{"compound": "monoclinic Sr2SiO4", "system": "Re on the Sr site (Re_Sr) (17-fold site), substitution level 1/16", "method": "MS-PBEl", "net spin moment of the cell [μB]": 3, "largest spin moment on one atom [μB]": 2.456}
{"compound": "D03 Fe3Si", "system": "Be on the Si site (Be_Si), substitution level 1/8", "method": "HSE06", "remark": "doubtful", "net spin moment of the cell [μB]": 65.9}
{"compound": "K2Cu3Se4O12", "space_group": "#2", "system": "Cl on the O site (Cl_O) (site 5 of 6), substitution level 1/24", "method": "r2SCAN", "net spin moment of the cell [μB]": 5, "largest spin moment on one atom [μB]": 0.700}
{"compound": "AlNbO4", "space_group": "#13", "system": "neutral Al vacancy defect (v_Al), simulation box of 48 atoms", "method": "PBEsol", "net spin moment of the cell [μB]": 3, "largest spin moment on one atom [μB]": 0.239}
{"compound": "YbMnSb2", "space_group": "#129", "system": "neutral Mn-on-Sb antisite defect (Mn_Sb) (4-fold site), simulation box of 32 atoms", "method": "MS1", "remark": "doubtful; 4f moments left out", "net spin moment of the cell [μB]": 2.651, "largest spin moment on one atom [μB]": 3.848}
{"compound": "Pb6CdTe7", "space_group": "#139", "system": "Ag on the Pb site (Ag_Pb) (site 2 of 3), substitution level 1/12", "method": "PBEsol", "remark": "doubtful: the moment doesn't fit the electron count, so bands are partly filled on this k-mesh", "net spin moment of the cell [μB]": 0.611, "largest spin moment on one atom [μB]": 0.145}
{"compound": "clinoenstatite-type MgGeO3", "system": "Au on the Mg site (Au_Mg) (site 2 of 2), 25% Au-doped", "method": "BLYP", "net spin moment of the cell [μB]": 1, "largest spin moment on one atom [μB]": 0.507}
{"compound": "CaPb2Br6", "system": "neutral Pb-on-Br antisite defect (Pb_Br) (next to 3 Pb) in a sheet, simulation box of 27 atoms", "method": "WC", "net spin moment of the cell [μB]": 1, "largest spin moment on one atom [μB]": 0.554}
{"compound": "cubic CaSiO3 perovskite", "space_group": "#221", "system": "Re on the Si site (Re_Si), substitution level 1/8", "method": "LDA", "net spin moment of the cell [μB]": 3, "largest spin moment on one atom [μB]": 1.840}
{"compound": "alpha-Si3N4", "space_group": "#159", "system": "Zn on the Si site (Zn_Si) (site 1 of 2), substitution level 1/12", "method": "BLYP+D3", "remark": "doubtful: the moment doesn't fit the electron count, so bands are partly filled on this k-mesh", "net spin moment of the cell [μB]": 1.786, "largest spin moment on one atom [μB]": 0.389}
{"compound": "MnGa12", "space_group": "#204", "system": "Cu on the Mn site (Cu_Mn), substitution level 1/4", "method": "r2SCAN", "remark": "doubtful: two programs disagree under PBEsol", "net spin moment of the cell [μB]": 8.876, "largest spin moment on one atom [μB]": 3.475}
{"compound": "Co", "space_group": "Fm-3m", "system": "Si substituting for Co, 1 in 27", "method": "PBEsol", "remark": "doubtful", "net spin moment of the cell [μB]": 40.22}
{"compound": "Ni6V6O19Cl2", "space_group": "#1", "system": "pair in the far arrangement", "method": "r2SCAN", "remark": "doubtful", "net spin moment of the cell [μB]": 12, "largest spin moment on one atom [μB]": 1.667}
{"compound": "hexagonal LiCdBO3", "system": "neutral Li-on-Cd antisite defect (Li_Cd), simulation box of 36 atoms", "method": "TASK", "net spin moment of the cell [μB]": 0.924, "largest spin moment on one atom [μB]": 0.085}
{"compound": "Y3Sc4N7", "space_group": "#44", "system": "Si on the N site (Si_N) (site 3 of 7), substitution level 1/14", "method": "LDA", "remark": "doubtful", "net spin moment of the cell [μB]": 0.210, "largest spin moment on one atom [μB]": 0.034}
{"compound": "cinnabar-phase CdTe", "system": "Mn on the Cd site (Mn_Cd), substitution level 1/12", "method": "PBEsol", "net spin moment of the cell [μB]": 5, "largest spin moment on one atom [μB]": 4.283}